crystal	space group	system	theory	remark	surface energy [J/m²]
Al2 Ga1 N1 P2 (100)	Imm2, No. 44	7.2 Å thin film	LDA	doubtful: it includes the strain energy of another functional's geometry	1.07
anatase-type stannic oxide (001)	I41/amd, No. 141	15.6 Å thin film	LAK	doubtful: it includes the strain energy of another functional's geometry	1.74